## Ba₆Nb₂O₁₁ (space group No. 1)
r2SCAN meta-GGA results
remark: signs depend on the cell's orientation
EO coefficient r42: -0.19 pm/V
EO coefficient r41: -0.14 pm/V
EO coefficient r63: 0.13 pm/V
EO coefficient r53: 0.05 pm/V
EO coefficient r31: -0.03 pm/V
EO coefficient r33: -0.01 pm/V

## V2O5 (space group Cc)
r2SCAN meta-GGA results
remark: signs depend on the cell's orientation
EO coefficient r23: -2.23 pm/V
EO coefficient r21: -1.73 pm/V
EO coefficient r53: -0.49 pm/V
EO coefficient r13: 0.11 pm/V

## FRhS (space group No. 156)
r2SCAN and r2SCAN+rVV10 results
remark: signs depend on the cell's orientation
EO coefficient r22: -3.48 pm/V
EO coefficient r51: -3.39 pm/V
EO coefficient r13: -2.04 pm/V
EO coefficient r33: 1.78 pm/V

## O₉P₃Sb (space group No. 9)
r2SCAN meta-GGA results
remark: signs depend on the cell's orientation
EO coefficient r33: -4.27 pm/V
EO coefficient r11: 4.02 pm/V
EO coefficient r31: 2.89 pm/V
EO coefficient r21: 2.60 pm/V
EO coefficient r53: 1.39 pm/V
EO coefficient r62: 1.27 pm/V

## BiInO₃ (space group No. 161)
r2SCAN meta-GGA results
remark: signs depend on the cell's orientation
EO coefficient r13: 10.3 pm/V
EO coefficient r51: 10.2 pm/V
EO coefficient r33: 9.64 pm/V
EO coefficient r22: 5.45 pm/V

## Al₅As₂PSe₃ (space group No. 25)
r2SCAN meta-GGA results
remark: signs depend on the cell's orientation
EO coefficient r51: 1.29 pm/V
EO coefficient r23: -1.23 pm/V
EO coefficient r42: -1.22 pm/V
EO coefficient r13: 1.07 pm/V
EO coefficient r33: 0.44 pm/V

## ordered CdTe₀.₈S₀.₂ (space group No. 160)
r2SCAN and r2SCAN+rVV10 results
remark: signs depend on the cell's orientation
EO coefficient r33: 6.13 pm/V
EO coefficient r22: -3.60 pm/V
EO coefficient r13: -1.59 pm/V
EO coefficient r51: -1.50 pm/V

## BaCuAsS4 (space group I-4)
r2SCAN and r2SCAN+rVV10 results
remark: signs depend on the cell's orientation
EO coefficient r51: 14.9 pm/V
EO coefficient r41: 11.0 pm/V
EO coefficient r13: 10.4 pm/V
EO coefficient r63: 4.81 pm/V

## LiAlAs2O7 (space group C2)
r2SCAN meta-GGA results
remark: signs depend on the cell's orientation
EO coefficient r61: -2.85 pm/V
EO coefficient r63: 2.50 pm/V
EO coefficient r32: -0.95 pm/V
EO coefficient r41: 0.93 pm/V
EO coefficient r12: -0.61 pm/V
EO coefficient r43: -0.25 pm/V

## Na₂C₂O₄N₈·3H₂O (space group No. 5)
r2SCAN meta-GGA results
remark: signs depend on the cell's orientation
EO coefficient r32: -0.97 pm/V
EO coefficient r12: 0.54 pm/V

## Ag₂MgSSe₃Si (space group No. 8)
r2SCAN meta-GGA results
remark: signs depend on the cell's orientation
EO coefficient r53: 0.28 pm/V
EO coefficient r31: 0.26 pm/V
EO coefficient r33: 0.09 pm/V
EO coefficient r21: 0.05 pm/V

## Hf2ZrNi4Sb4 (space group I-42m)
r2SCAN meta-GGA results
remark: signs depend on the cell's orientation
EO coefficient r41: 1.11 pm/V
EO coefficient r63: 1.08 pm/V

## Ag2Al2Te3Se (space group C2)
r2SCAN and r2SCAN+rVV10 results
remark: signs depend on the cell's orientation
EO coefficient r41: -1.88 pm/V
EO coefficient r22: -0.67 pm/V

## 4H-S₂Sn (space group No. 186)
r2SCAN and r2SCAN+rVV10 results
remark: signs depend on the cell's orientation
EO coefficient r51: 1.00 pm/V
EO coefficient r33: 0.96 pm/V
EO coefficient r13: 0.67 pm/V

## NaO₇P₂Y (space group No. 4)
r2SCAN meta-GGA results
remark: signs depend on the cell's orientation
EO coefficient r63: 0.06 pm/V
EO coefficient r52: 0.03 pm/V

## BaSrCa2Sb2O (space group I4mm)
r2SCAN and r2SCAN+rVV10 results
remark: signs depend on the cell's orientation
EO coefficient r13: -2.92 pm/V
EO coefficient r51: -1.57 pm/V
EO coefficient r33: 1.47 pm/V

## Ba₈In₈O₁₉ (space group No. 8)
r2SCAN meta-GGA results
remark: signs depend on the cell's orientation
EO coefficient r13: -1.63 pm/V
EO coefficient r33: -1.62 pm/V
EO coefficient r51: -1.60 pm/V
EO coefficient r21: 1.38 pm/V
EO coefficient r31: -1.29 pm/V
EO coefficient r23: 1.28 pm/V

## CsB3O5 (space group P212121)
r2SCAN meta-GGA results
remark: signs depend on the cell's orientation
EO coefficient r41: 1.62 pm/V
EO coefficient r63: 1.61 pm/V
EO coefficient r52: 1.57 pm/V

## BaGeTeO6 (space group P-6c2)
r2SCAN meta-GGA results
remark: signs depend on the cell's orientation
EO coefficient r22: 0.84 pm/V

## half-Heusler AlLiSi
r2SCAN meta-GGA results
remark: signs depend on the cell's orientation
EO coefficient r41: 1.21 pm/V

## Ba5(BO3)3Br (space group C2221)
r2SCAN meta-GGA results
remark: signs depend on the cell's orientation
EO coefficient r52: -0.07 pm/V
EO coefficient r41: -0.05 pm/V
EO coefficient r63: 0.03 pm/V

## AlInMgSe₄ (space group No. 82)
r2SCAN and r2SCAN+rVV10 results
remark: signs depend on the cell's orientation
EO coefficient r41: -3.39 pm/V
EO coefficient r63: -2.64 pm/V
EO coefficient r51: -0.29 pm/V
EO coefficient r13: -0.01 pm/V

## P₁₀Si₇Sr (space group No. 1)
r2SCAN meta-GGA results
remark: signs depend on the cell's orientation
EO coefficient r11: 4.54 pm/V
EO coefficient r32: 3.04 pm/V
EO coefficient r43: 2.59 pm/V
EO coefficient r13: -2.31 pm/V
EO coefficient r51: -2.27 pm/V
EO coefficient r62: -1.70 pm/V

## Ag₂S₃SeSnSr (space group No. 1)
r2SCAN and r2SCAN+rVV10 results
remark: signs depend on the cell's orientation
EO coefficient r43: -3.07 pm/V
EO coefficient r32: -1.96 pm/V
EO coefficient r53: -1.94 pm/V
EO coefficient r11: 1.70 pm/V
EO coefficient r62: -1.68 pm/V
EO coefficient r22: 1.60 pm/V

## BaO₅Ti₂ (space group No. 5)
r2SCAN meta-GGA results
remark: signs depend on the cell's orientation
EO coefficient r43: -10.6 pm/V
EO coefficient r22: -9.73 pm/V
EO coefficient r61: -3.53 pm/V
EO coefficient r41: -2.86 pm/V
EO coefficient r12: -2.84 pm/V
EO coefficient r32: -2.61 pm/V

## Ba₂Ga₂O₇Si (space group No. 4)
r2SCAN meta-GGA results
remark: signs depend on the cell's orientation
EO coefficient r12: 0.07 pm/V
EO coefficient r43: 0.03 pm/V

## YBiSe3 (space group R3m)
r2SCAN and r2SCAN+rVV10 results
remark: signs depend on the cell's orientation
EO coefficient r33: 15.8 pm/V
EO coefficient r22: -9.03 pm/V
EO coefficient r51: -7.93 pm/V
EO coefficient r13: -0.46 pm/V

## Mg3In2S6 (space group R3)
r2SCAN and r2SCAN+rVV10 results
remark: signs depend on the cell's orientation
EO coefficient r13: 1.70 pm/V
EO coefficient r11: -1.63 pm/V
EO coefficient r33: -0.77 pm/V
EO coefficient r51: 0.67 pm/V
EO coefficient r22: -0.14 pm/V
EO coefficient r41: 0.08 pm/V

## NbOCl3 (space group P-421m)
r2SCAN and r2SCAN+rVV10 results
remark: signs depend on the cell's orientation
EO coefficient r63: -0.63 pm/V
EO coefficient r41: -0.47 pm/V

## GeAsP (space group C2)
r2SCAN and r2SCAN+rVV10 results
remark: signs depend on the cell's orientation
EO coefficient r32: -1.49 pm/V
EO coefficient r43: -1.45 pm/V
EO coefficient r61: 1.45 pm/V
EO coefficient r52: -1.34 pm/V
EO coefficient r12: 1.30 pm/V
EO coefficient r63: -1.24 pm/V

## kesterite Ag₂Se₄SiZn
r2SCAN meta-GGA results
remark: signs depend on the cell's orientation
EO coefficient r41: -3.32 pm/V
EO coefficient r63: -2.96 pm/V
EO coefficient r51: 0.70 pm/V
EO coefficient r13: 0.34 pm/V

## PrP₃O₉·3H₂O (space group No. 174)
r2SCAN meta-GGA results
remark: signs depend on the cell's orientation
EO coefficient r22: 0.78 pm/V
EO coefficient r11: 0.40 pm/V